methylated amorphous SiO2 as a model for SiOCH, with 2.8 Si–CH3 nm⁻² and 1.4 OH nm⁻², triisobutylaluminium adsorbed on a full inhibitor layer of (dimethylamino)trimethylsilane (bound by SiMe3(NMe2) + H* → SiC3H9* + C2H7N; 0.7 per nm²), 1.45 nm² supercell | optB88-vdW//r2SCAN+rVV10 (remark: not checked against measurements; one patch of a glass that a learned potential made; the slab may have a lower form) | non-dissociative adsorption energy (negative if bound) -1.21 eV
clean iridium (111) surface, MoF6 adsorbed, 1.02 nm² supercell | r2SCAN+rVV10 (remark: the adsorbed molecule has a nearly broken bond) | non-dissociative adsorption energy (negative if bound) -1.00 eV
bare W(110), WF6 adsorbed on a full inhibitor layer of butanethiol (bound by BuSH → C4H9S* + ½ H2; 6.1 per nm²), 1.48 nm² cell | optB88-vdW//r2SCAN+rVV10 (remark: not checked against measurements; the adsorbed precursor is ionized, so this holds only at about one per cell) | non-dissociative adsorption energy (negative if bound) -0.94 eV
a-HfO2 (6.7 OH/nm²), tris(methylcyclopentadienyl)yttrium adsorbed on a full inhibitor layer of aniline (bound by aniline + OH* → C6H6N* + H2O; 4.2 per nm²), 1.19 nm² supercell | optB88-vdW//r2SCAN+rVV10 (remark: not checked against measurements; one patch of a glass that a learned potential made) | non-dissociative adsorption energy (negative if bound) -1.11 eV
Cu2O(100) with 5.6 bridging OH per nm² (a model of copper's native oxide), carrying the product of O-H* + WF6 → O-WF5* + HF, H2 adsorbed, 1.43 nm² cell | rev-vdW-DF2//r2SCAN+rVV10 (remark: not checked against measurements) | non-dissociative adsorption energy (negative if bound) -0.07 eV
clean molybdenum (110) surface, MoO2Cl2 adsorbed on a full inhibitor layer of octylphosphonic acid (bound by OctPO3H2 → PC8H18O3* + ½ H2; 5.9 per nm²), 1.54 nm² supercell | rev-vdW-DF2//r2SCAN+rVV10 (remark: not checked against measurements) | non-dissociative adsorption energy (negative if bound) -0.52 eV
clean (100)-oriented TiN surface, bis(ethylcyclopentadienyl)ruthenium adsorbed on a full inhibitor layer of imidazole (bound by imidazole → C3H3N2* + ½ H2; 3.9 per nm²), 1.78 nm² supercell | rev-vdW-DF2//r2SCAN+rVV10 (remark: not checked against measurements) | non-dissociative adsorption energy (negative if bound) -0.82 eV
disordered RuO2 layer on Ru(0001), with 3.8 OH per nm² (a model of ruthenium's native oxide), tetrakis(dimethylamido)hafnium adsorbed on a full inhibitor layer of aniline (bound by aniline + OH* → C6H6N* + H2O; 3.8 per nm²), 1.57 nm² supercell | rev-vdW-DF2//r2SCAN+rVV10 (remark: not checked against measurements; its electronic state is in doubt; one patch of a glass that a learned potential made) | non-dissociative adsorption energy (negative if bound) -0.58 eV
bare Ru(0001), HfCl4 adsorbed on a full inhibitor layer of 1-octanethiol (bound by OctSH → C8H17S* + ½ H2; 5.7 per nm²), 1.57 nm² cell | rev-vdW-DF2//r2SCAN+rVV10 (remark: not checked against measurements) | non-dissociative adsorption energy (negative if bound) -0.26 eV
adsorbate-free (010) face of NiSi (Miller indices referred to the Pnma cell with b shortest), tetrakis(dimethylamido)hafnium adsorbed, 1.13 nm² supercell | optB88-vdW//r2SCAN+rVV10 (remark: not checked against measurements; crowded by its periodic images; the slab has a lower form) | non-dissociative adsorption energy (negative if bound) -3.14 eV
a-Si3N4 with an areal density of 4.3 per nm² for NH2 and 4.3 per nm² for NH, tetrakis(dimethylamido)hafnium adsorbed on a full inhibitor layer of octylphosphonic acid (bound by OctPO3H2 + NH2* → PC8H18O3* + NH3; 4.3 per nm²), 1.16 nm² supercell | HSE06-D3(BJ)//r2SCAN+rVV10 (remark: not checked against measurements; one patch of a glass that a learned potential made; the slab has a lower form) | non-dissociative adsorption energy (negative if bound) -0.59 eV
clean copper (111) surface, (cyclopentadienyl)tris(dimethylamido)hafnium adsorbed on a full inhibitor layer of (dimethylamino)dimethyl(octyl)silane (bound by SiMe2(nOct)(NMe2) → SiC12H28N* + ½ H2; 1.3 per nm²), 1.48 nm² supercell | optB88-vdW//r2SCAN+rVV10 (remark: not checked against measurements) | non-dissociative adsorption energy (negative if bound) -1.00 eV
Si0.5Ge0.5(100), with OH on each dimer's Si and H on its Ge, on alternate sides of the row, tricarbonyl(trimethylenemethane)ruthenium adsorbed, 1.22 nm² cell | HSE06-D3(BJ)//r2SCAN+rVV10 (remark: not checked against measurements; one random arrangement of the alloy) | non-dissociative adsorption energy (negative if bound) -0.68 eV
amorphous MoO3, OH coverage 4.1 nm⁻² (native MoOx model), tricarbonyl(trimethylenemethane)ruthenium adsorbed on a full inhibitor layer of ethanol (bound by EtOH + OH* → C2H5O* + H2O; 3.4 per nm²), 1.46 nm² supercell | optB88-vdW//r2SCAN+rVV10 (remark: not checked against measurements; one patch of a glass that a learned potential made) | non-dissociative adsorption energy (negative if bound) -0.95 eV
clean rhodium (111) surface, bis(ethylcyclopentadienyl)ruthenium adsorbed on a full inhibitor layer of aniline (bound by aniline → C6H6N* + ½ H2; 3.0 per nm²), 0.99 nm² supercell | optB88-vdW//r2SCAN+rVV10 (remark: not checked against measurements; crowded by its periodic images; its electronic state is in doubt; r2SCAN+rVV10's magnetism here may be an artefact) | non-dissociative adsorption energy (negative if bound) -1.43 eV
Ge(100)-2×1:H, with a single H on every dimer atom, SiHCl3 adsorbed, 1.28 nm² supercell | HSE06-D3(BJ)//r2SCAN+rVV10 (remark: not checked against measurements) | non-dissociative adsorption energy (negative if bound) -0.47 eV